First-principles data

At the r²SCAN level, Sc5ZnGa4 (space group P4/mmm) shows an elastic constant (C11) of 106 GPa, an elastic constant (C12) of 70.4 GPa, an elastic constant (C13) of 74.9 GPa, an elastic constant (C33) of 105 GPa, an elastic constant (C44) of 78.8 GPa and an elastic constant (C66) of 78.2 GPa.
At the r2SCAN+rVV10 level, monoclinic Na3Nd2HoSe6 (space group C2/m) shows an electron mass (along a) of 0.45 m_e, an electron mass (along b) of 0.45 m_e and an electron mass (normal to the ab plane) of 0.63 m_e.
At the r²SCAN level, manganese mononitride (space group P6$_3$/mmc, #194) shows an interband ε2 (0.5 eV) of 60, an interband ε2 (0.75 eV) of 35, an interband ε2 (1 eV) of 24, an interband ε2 (1.25 eV) of 18, an interband ε2 (1.5 eV) of 15 and an interband ε2 (2 eV) of 13.
At the r²SCAN level, NdPS$_4$ (space group I4$_1$/acd, #142) (remark: 4f levels left out) shows an energy above hull of 0.0 meV/atom and a density of 3.45 g/cm³.
At the r²SCAN level, hcp Tb (space group P63/mmc) shows a nearest neighbours (Tb–Tb) of 3.55 Å.
At the r²SCAN level, Fe$_6$PtRh (space group P4/mmm, #123) shows a nearest neighbours (Fe–Fe) of 2.54 Å, a nearest neighbours (Fe–Rh) of 2.54 Å and a nearest neighbours (Fe–Pt) of 2.57 Å.
At the r2SCAN+SOC level, CaMoO$_6$RaSr (space group F$\bar{4}$3m, #216) shows a valence split off energy of 0.018 eV, a valence spin splitting of 0.00 meV and a conduction spin splitting of 0.00 meV.
At the r2SCAN shifted to the HSE06 gap level, K$_2$O$_7$Rb$_2$V$_2$ (space group C2/m, #12) shows a refractive index at long wavelengths of 1.75, an electronic permittivity of 3.05, a refractive index at 589 nm of 1.78, a birefringence at long wavelengths of 0.099, a birefringence at 589 nm of 0.105 and a Abbe number of 29.
At the r²SCAN level, Cl$_3$HSr (space group P2$_1$/c, #14) shows a mean Bader charge (Sr) of 1.65 e, a mean Bader charge (H) of 0.41 e and a mean Bader charge (Cl) of -0.69 e.
According to r²SCAN, AgIrO$_6$Te (space group P$\bar{3}$1c, #163) has a gap slope with pressure of -21.3 meV/GPa, a calculated gap slope with log volume of 1.36 eV, a calculated least direct gap slope with log volume of 1.64 eV, a log moment slope with log volume of 1.71 and a hydrostatic bulk modulus of 63.9 GPa.
According to r²SCAN, SrSnB12 (space group Fm-3m) has an electrons per atom (filled shells, Sn 5s) of 1.9, a band centre from the valence band top (filled shells, Sn 5s) of -5.02 eV, an electrons per atom (filled shells, Sn 5p) of 1.0, a band centre from the valence band top (filled shells, Sn 5p) of -5.32 eV, an electrons per atom (filled shells, B 2p) of 2.5 and a band centre from the valence band top (filled shells, B 2p) of -4.48 eV.
At the r²SCAN level, uranium dodecaboride (space group Fm$\bar{3}$m, #225) shows a mean Bader charge (U) of 1.90 e and a mean Bader charge (B) of -0.16 e.
At the r2SCAN+U level, Fe$_2$O$_6$SnTl (space group P1, #1) shows a mean Bader charge (Tl) of 1.61 e, a mean Bader charge (Fe) of 1.70 e, a mean Bader charge (Sn) of 2.52 e and a mean Bader charge (O) of -1.25 e.
At the r²SCAN level, IrLaPdSi$_2$ (space group I$\bar{4}$m2, #119) shows a states at the Fermi level per eV per atom of its element (La 5d) of 0.73, a states at the Fermi level per eV per atom of its element (La 4f) of 0.079, a states at the Fermi level per eV per atom of its element (Ir 5d) of 1.05, a states at the Fermi level per eV per atom of its element (Pd 4d) of 0.58 and a states at the Fermi level per eV per atom of its element (Si 3p) of 0.40.
According to r2SCAN+rVV10, monoclinic CeCl2F4 (space group P2/m) has a volume of 19.8 Å³/atom.
At the r²SCAN level, MgPtZn$_{11}$ (space group C2/m, #12) shows a field gradient Vzz (Mg) of -0.40 ×10²¹ V/m², a field gradient's asymmetry (Mg) of 0.99, a quadrupole coupling size (Mg) of 1.93 MHz and a highest NQR line (Mg) of 0.512 MHz.
At the r²SCAN level, F$_6$PbRbTl (space group P312, #149) shows an electron density of states mass of 12 m_e, an effective density of conduction states at 300 K of 1.1e+21 per cm³, a distance to the next conduction band of 1.93 eV, a hole mass of 7.0 m_e, a hole density of states mass of 13 m_e and an effective density of valence states at 300 K of 1.2e+21 per cm³.
According to r²SCAN, Mn2PdPt3 (space group Pmc21) has a mean Bader charge (Mn) of 1.02 e, a mean Bader charge (Pd) of -0.30 e and a mean Bader charge (Pt) of -0.58 e.
According to r²SCAN, Hf2FeRh (space group Fm-3m) has a colour CIELAB (L*) of 78, a colour CIELAB (a*) of -2, a colour CIELAB (b*) of 7 and a colour CIELAB (C*) of 7.
At the r2SCAN+rVV10 level, AuMnSe$_2$ (space group Ibam, #72) shows an electrons per atom (filled shells, Mn 3d) of 5.4, a band centre from the Fermi level (filled shells, Mn 3d) of -2.85 eV, an electrons per atom (filled shells, Au 5d) of 9.6, a band centre from the Fermi level (filled shells, Au 5d) of -3.83 eV, an electrons per atom (filled shells, Se 4p) of 4.5 and a band centre from the Fermi level (filled shells, Se 4p) of -2.96 eV.
At the HSE06 level, Br$_9$NaRb$_3$V$_2$ (space group C2/m, #12) shows a calculated least direct gap of 0.84 eV.
According to r²SCAN, S$_2$TeTi$_2$ (space group P2$_1$/m, #11) has a states at the Fermi level per eV per atom of its element (Ti 3d) of 0.17, a states at the Fermi level per eV per atom of its element (Te 5s) of 0.001, a states at the Fermi level per eV per atom of its element (Te 5p) of 0.026 and a states at the Fermi level per eV per atom of its element (S 3p) of 0.012.
According to r²SCAN, Sr6Ir(CN2)2N3 (space group P21212) has a shear modulus of 29.2 GPa, a Young's modulus of 76.1 GPa, a Poisson ratio of 0.30, a density of 4.95 g/cm³, a hydrostatic bulk modulus of 63.5 GPa and a universal anisotropy index of 0.28.
According to r2SCAN+rVV10, K$_4$Pa$_3$Te$_8$Zr (space group R$\bar{3}$m, #166) has a nearest neighbours (Zr–Te) of 3.02 Å, a nearest neighbours (Pa–Te) of 3.12 Å and a nearest neighbours (K–Te) of 3.42 Å.